First-principles data

SevenNet-l3i5 (machine-learned potential) gives Au2Ni2Pd2InGe in P3m1 (at 6 GPa) a mean atomic volume of 15.5 Å³ per atom.
DFT (r2SCAN) predicts that Si4GeSn3 in P2 has a mean atomic volume of 25.5 Å³ per atom.